First-principles data

crystal  system  method  remark  result
HfCl$_3$(CO)⁻ formation by electron attachment to gas-phase HfCl$_4$(CO) with loss of a neutral chlorine atom  -  PBE0-D3(BJ)//ωB97X-D3(BJ)  not checked against measurements  thermochemical threshold energy at 0 K 2.23 eV
clean Cu(100)  butanethiol adsorbed, 1.01 nm² cell  transition-state theory on r²SCAN+rVV10  -  Arrhenius activation energy of molecular desorption (250 °C) 1.18 eV; log10 of the prefactor of molecular desorption in s⁻¹ (250 °C) 17.3; log10 of the rate constant of molecular desorption in s⁻¹ (150 °C) 3.2; log10 of the rate constant of molecular desorption in s⁻¹ (250 °C) 5.9; log10 of the rate constant of molecular desorption in s⁻¹ (350 °C) 7.8; log10 of the rate constant of molecular desorption in s⁻¹ (450 °C) 9.0
InGaZnO$_4$ (amorphous)  Ga atom (bonded to 4 O; 2.26 Å from the defect) at interstitial H (charge -1; as a hydroxyl; nearest metals Ga at 2.3 Å, Ga at 2.4 Å, Zn at 2.4 Å, In at 2.6 Å and Zn at 2.7 Å)  DFT (r2SCAN)  not checked against measurements; a learned potential made the glass; it may ionize in a larger cell; metals trap two of the electrons, and in HSE06 such forms are almost never as stable as charge +1; includes a lasting rearrangement of the glass; without the cell's charged background, about 0.2 eV higher per unit of positive charge; with the core hole its sign may differ  initial-state Ga 1s binding-energy shift (relative to its element's mean in the defect-free film) 0.08 eV; initial-state Ga 1s binding-energy shift (relative to the same atom without the defect) 0.15 eV
amorphous oxide with a metal composition of In:Ga:Zn = 1:3:6  O atom (neighbours Zn at 1.88 Å (which has 3 O), Ga at 1.97 Å (4 O), Zn at 2.04 Å (4 O), Zn at 2.07 Å (4 O); 2.38 Å from the defect) at an O vacancy (charge +2; the missing O was bonded to 1 Ga and 3 Zn; nearest metals Ga at 2.1 Å, Zn at 2.4 Å, Zn at 2.4 Å, Zn at 2.6 Å and Zn at 2.9 Å)  LAK with a full core hole on r²SCAN geometries  such values missed their lab check; a learned potential made the glass; includes a lasting rearrangement of the glass  shift of the onset of the O K-edge absorption (relative to the same atom without the defect) 0.37 eV; shift of the centroid of the O K-edge absorption (relative to the same atom without the defect) -0.33 eV
threefold-coordinated Si with two O and one Si neighbours and an unpaired dangling bond, near the SiO$_2$/Si(110) interface  1.4 Å into the amorphous SiO2 from interface 1, total charge +1, reaction: Si-H → bare Si + H in a nearby bond  HISS + transition-state theory with a kT/h prefactor  one path at one site in one model; the same calculation in HSE06 missed its lab check  log10 of the zero-point-corrected reverse rate per second (at 125 °C) 5.7; log10 of the zero-point-corrected reverse rate per second (at 400 °C) 8.9
bare W(110)  reaction [C2H3O2]* + Hf(OtBu)4 → OtBu* + [C2H3O2]Hf(OtBu)3* (Hf(OtBu)4 = tetrakis(tert-butoxo)hafnium) at a full inhibitor layer of acetic acid (bound by AcOH → C2H3O2* + ½ H2; 7.4 per nm²), less one molecule per cell,, 1.48 nm² cell  r²SCAN+rVV10  not checked against measurements; from a constrained structure, not a true saddle  transition-state energy (relative to the separated reactants) 5.98 eV; activation barrier (from the adsorbed state) 6.63 eV
the aqueous cleavage of the Si-O bond of Si(OH)3-OSi(OH)3 (a cluster model of SiO2) by H2O2 (keeping its O-O bond)  3 further explicit waters, etchant at 1 mol/L, associative path  ωB97M-V/C-PCM//B3LYP-D4  this method missed its lab check  Gibbs energy of the reactant complex relative to the separated reactants (25 °C) 7.1 kJ/mol; Gibbs energy of the first transition state relative to the separated reactants (Si-O forms and H transfer, 25 °C) 77.0 kJ/mol; Gibbs energy of the first intermediate relative to the separated reactants (adduct, 25 °C) 69.4 kJ/mol; Gibbs energy of the second transition state relative to the separated reactants (H transfer, 25 °C) 76.1 kJ/mol; Gibbs energy of the second intermediate relative to the separated reactants (adduct, 25 °C) 71.9 kJ/mol; Gibbs energy of the third transition state relative to the separated reactants (Si-O breaks, 25 °C) 71.2 kJ/mol
chain-C6 adsorbed on Al-terminated Al3Ta(110)  chain-C6: a chain of bare carbon atoms  rev-vdW-DF2  this method missed its lab check  formation energy (against CH4(g) and H2(g)) 11.11 eV